First-principles data

Compound & Symmetry & Theory & Volume [Å³/atom] \\
\hline
BiIn2Te4 & P4/nnc & r²SCAN+rVV10 & 36.1 \\